We ran r2SCAN+rVV10//rev-vdW-DF2 on the reaction SiCl2CH2CHCH2* → SiClCH2CHCH2* + Cl* on Ni/Si-terminated NiSi(111) (remark: the same calculation in rev-vdW-DF2 missed its lab check) and found that its activation barrier from the adsorbed reactant is 0.12 eV.

When Re replacing Hf in monoclinic HfO2 (μ_tot(q = +3) = 0 μB, μ_tot(q = +2) = 1 μB) is calculated with HSE06 + one-dimensional multiphonon theory (remark: the host also self-traps holes; the repulsion is overstated; such values missed their lab check badly, and real capture can be far faster), the direct multiphonon capture cross-section at 300 K (hole capture at charge +2) is 2.1e-23 cm², the direct multiphonon capture cross-section at 450 K (hole capture at charge +2) is 1.3e-22 cm², the direct multiphonon capture coefficient at 300 K (hole capture at charge +2) is 1.4e-16 cm³/s and the activation energy of the capture cross-section near 300 K (hole capture at charge +2) is 0.13 eV.

When the reaction Mo(PhEt)2 → C16H19Mo* + H* (by C-H scission; Mo(PhEt)2 = bis(ethylbenzene)molybdenum) at a full inhibitor layer of butanethiol (bound by BuSH → C4H9S* + ½ H2; 5.9 per nm²) on bare molybdenum(110) (A = 1.54 nm², P = 10 Pa) is calculated with transition-state theory on optB88-vdW//r2SCAN+rVV10 (remark: not checked against measurements; a structure isn't fully relaxed; from a constrained structure, not a true saddle; the final products' energy is unknown; the inhibitors move aside, over an unknown barrier; with estimated vibrations), the log10 of the net rate per site in s⁻¹, ignoring competing reactions (150 °C) is -47.9, the log10 of the net rate per site in s⁻¹, ignoring competing reactions (250 °C) is -39.2 and the log10 of the net rate per site in s⁻¹, ignoring competing reactions (350 °C) is -33.2.

When solid Ti(C14H18)(Me)2 (C14H18 has SMILES CC1=C(C)C2=C(C)C(C)=C(C)C2=C1C) (molecular crystal, space group P21/c, 4 formula units per primitive cell) is calculated with r2SCAN-D4//rev-vdW-DF2 (remark: the same calculation in rev-vdW-DF2 missed its lab check on differences between like compounds), the static sublimation energy (no vibrations) is 94.2 kJ/mol, the sublimation enthalpy at 298 K (estimated as the static energy minus 2RT) is 89.2 kJ/mol and the D4 dispersion part of the static sublimation energy is 60.4 kJ/mol.

When O on As's site with added H (charge 0; 4.4 Å into the In0.5Ga0.5As from the interface; nearest its centre are H at 0.5 Å, O at 0.5 Å and Ga at 2.1 Å) in a stack of Al2O3/In0.5Ga0.5As(001) stack (As-terminated substrate) is calculated with PBEsol on HSE06 geometries (remark: atoms' shifts narrowly missed their lab check; one small model of the interface; the alloy is an ordered stand-in), the initial-state Ga 2p binding-energy shift caused by the defect (one atom 2.1 Å from the defect's centre) is -0.06 eV, the initial-state In 3d binding-energy shift caused by the defect (one atom 2.4 Å from the defect's centre) is 0.14 eV, the initial-state Ga 2p binding-energy shift caused by the defect (one atom 2.7 Å from the defect's centre) is -0.84 eV, the initial-state In 3d binding-energy shift caused by the defect (one atom 3.4 Å from the defect's centre) is 0.36 eV, the initial-state As 3d binding-energy shift caused by the defect (one atom 3.6 Å from the defect's centre) is 0.03 eV and the initial-state As 3d binding-energy shift caused by the defect (one atom 3.7 Å from the defect's centre) is -0.05 eV.

When Ru(EtCp)2 adsorbed on Ir(111), with a quarter layer of O in fcc hollows (2×2) (molecular adsorbate, areal density 0.98 nm⁻²) is calculated with vdW-DF2 (remark: not checked against measurements; partly dissociated, with a bond stretched by over 18%), the adsorption energy (negative if bound) is -1.09 eV.

When gaseous RuCl3 (name: ruthenium trichloride) is calculated with binary-encounter-Bethe (BEB) theory on Hartree-Fock orbitals with an ωB97M-V threshold (remark: not checked against measurements; Hartree-Fock's electronic state may differ from DFT's), the total electron-impact ionization cross section at 70 eV is 13.1 Å², the total electron-impact ionization cross section at 100 eV is 12.8 Å², the total electron-impact ionization cross section at 200 eV is 10.2 Å², the total electron-impact ionization cross section at 500 eV is 6.02 Å² and the total electron-impact ionization cross section at 1000 eV is 3.65 Å².

When slip by 1/3[1-100] on (0001) in SiC (P63mc) (6H polytype, in the glide set, with 2×10²⁰ free electrons per cm³) is calculated with r2SCAN, the slip vector length is 1.777 Å.

We ran r2SCAN-D4/SMD//B3LYP-D4 with no outer waters on the aqueous complexation reaction [CeF(H2O)7]³⁺ + F⁻ = [CeF2(H2O)6]²⁺ + H2O (remark: the same calculation in ωB97M-V/SMD missed its lab check; the method's mean absolute error on like measurements is 8.8 log units) and found that its log10 of the binding constant at 25 °C is 28.3.

We ran B2GP-PLYP-D3(BJ)//ωB97X-D3(BJ) on the gas-phase ion-pair formation e⁻ + 4-CF3C6H4NH2 → C7H4F3⁺ (SMILES FC(F)(F)c1cc[c]cc1) + NH2⁻ + e⁻ (parent molecule: 4-(trifluoromethyl)aniline) (remark: not checked against measurements) and found that its thermochemical threshold energy at 0 K is 12.50 eV.

When an In atom (neighbours O at 2.07, 2.16, 2.22, 2.31 and 2.42 Å; H at 1.88 Å; nearest metal Zn at 3.01 Å; 1.88 Å from the defect) at an O vacancy holding two H (charge 0; as two H on metals; the missing O was bonded to 2 In and 2 Zn; nearest metals Zn at 2.0 Å, In at 2.1 Å, In at 2.2 Å, Zn at 2.5 Å and Zn at 3.4 Å) in amorphous In-Ga-Zn oxide (In:Ga:Zn = 2:1:1) is calculated with r2SCAN (remark: such values missed their lab check, which had only other elements; a learned potential made the glass), the quadrupole coupling C_Q of ¹¹⁵In is 192 MHz and the field-gradient asymmetry η is 0.42.

We ran ωB97X-D3(BJ) on the TS of the oxidative addition RhCl(CO)2(g) + Si2H6(g) → Rh(SiH3)2Cl(CO)2(g) (singlet-state reaction) and found that its Si-Si distance (breaking bond) is 2.44 Å, its Si-Si Mayer bond order (breaking bond) is 0.70, its Rh-Si distance (shorter forming bond) is 2.43 Å, its Rh-Si Mayer bond order (shorter forming bond) is 0.46, its Rh-Si distance (longer forming bond) is 2.59 Å and its Rh-Si Mayer bond order (longer forming bond) is 0.41.

When the etch step (*Si)3SiH + Cl2(g) → (*Si)3SiCl + HCl(g) (Cl2 replacing H) on (111) surface of silicon with one H atop every top-layer Si atom (1.15 nm² supercell) is calculated with HSE06-D3(BJ)//r2SCAN+rVV10 with a ωB97M-V cluster correction (remark: not checked against measurements), the adsorption energy before reaction (negative if bound) is -0.15 eV, the reaction energy (from the separated reactants to the separated products) is -2.82 eV, the reaction energy (from the separated reactants to the adsorbed products, before desorption) is -2.94 eV and the desorption energy of the gaseous product is 0.12 eV.

We ran HSE06 on an O vacancy near the interface of SiO2 on Si(001) under 1.5% biaxial tension (a-SiO2, 2.7 Å from interface 1, 2-Si-bonded site, EF at Si VBM, chemical potential from the O2 molecule) (remark: one site in one model; not checked against measurements) and found that its formation energy (charge +1) is 8.63 eV and its formation energy (charge 0) is 5.55 eV.

When a defect pair of a H interstitial defect and Li replacing Zn in InGaZnO4 (P2/m) (Ga and Zn ordered in rows, charge +1, spin 1/2, about C1 symmetry, nucleus: In with 6 O at 2.14 to 2.29 Å and 1 H at 2.41 Å, 4.75 Å from the atom with the most spin) is calculated with r2SCAN on HSE06 geometries, the quadrupole coupling eQVzz/h of ¹¹⁵In is 189 MHz and the net spin on the atom (in its Voronoi cell) is 0.000 electrons.

When the reaction [CH3O3S]* + HfCl4 → Cl* + [CH3O3S]HfCl3 at a full inhibitor layer of methanesulfonic acid (bound by MeSO3H + OH* → CH3SO3* + H2O; 3.4 per nm²), less one molecule per cell, on a-SiO2 slab with 4.1 surface OH per nm² (A = 1.45 nm², P = 10 Pa) is calculated with transition-state theory on r2SCAN+rVV10 (remark: not checked against measurements; an unconfirmed saddle; one patch of a glass that a learned potential made; the slab has a lower form; with estimated vibrations), the log10 of the prefactor of the reaction from the adsorbed state in s⁻¹ (250 °C) is 12.6 and the log10 of the rate constant of the reaction from the adsorbed state in s⁻¹ (250 °C) is 2.2.